Calculated properties

Task: estimate the r2SCAN + spin-orbit coupling result for monoclinic KZn2AsH2 (space group P21/m).
Answer: VB spin splitting 0.00 meV, valence-band linear Rashba/Dresselhaus spin-splitting coefficient 0.00 eV Å, spin splitting of the conduction band 0.00 meV and conduction band spin splitting parameter α_c 0.00 eV Å

Task: estimate the r2SCAN + spin-orbit coupling result for orthorhombic SrPtP2O7 (space group Imma).
Answer: VB spin splitting 0.00 meV, valence-band linear Rashba/Dresselhaus spin-splitting coefficient 0.00 eV Å, spin splitting of the conduction band 0.00 meV and conduction band spin splitting parameter α_c 0.00 eV Å

Q: What does r2SCAN + spin-orbit coupling give for PbThI6 (space group P-31c)?
A: The VB spin splitting is 0.00 meV, the valence-band linear Rashba/Dresselhaus spin-splitting coefficient is 0.00 eV Å, the spin splitting of the conduction band is 0.00 meV and the conduction band spin splitting parameter α_c is 0.00 eV Å.

Q: What does r2SCAN + spin-orbit coupling give for Li3RhO3 (space group R-3)?
A: The VB spin splitting is 0.00 meV, the valence-band linear Rashba/Dresselhaus spin-splitting coefficient is 0.00 eV Å, the spin splitting of the conduction band is 0.00 meV and the conduction band spin splitting parameter α_c is 0.00 eV Å.

Q: What does r2SCAN + spin-orbit coupling give for monoclinic YCrO4F (space group C2/m)?
A: The VB spin splitting is 0.00 meV, the valence-band linear Rashba/Dresselhaus spin-splitting coefficient is 0.00 eV Å, the spin splitting of the conduction band is 0.00 meV and the conduction band spin splitting parameter α_c is 0.00 eV Å.

Task: estimate the r2SCAN + spin-orbit coupling result for hexagonal Na3Ba2B6O12F (space group P63/m).
Answer: VB spin splitting 0.00 meV, valence-band linear Rashba/Dresselhaus spin-splitting coefficient 0.00 eV Å, spin splitting of the conduction band 0.00 meV and conduction band spin splitting parameter α_c 0.00 eV Å

Task: estimate the r2SCAN + spin-orbit coupling result for orthorhombic Y4AlSbS9 (space group Aea2).
Answer: VB spin splitting 27 meV and spin splitting of the conduction band 13 meV

Task: estimate the r2SCAN + spin-orbit coupling result for Sc2S3 (space group P-1).
Answer: VB spin splitting 0.00 meV, valence-band linear Rashba/Dresselhaus spin-splitting coefficient 0.00 eV Å, spin splitting of the conduction band 0.00 meV and conduction band spin splitting parameter α_c 0.00 eV Å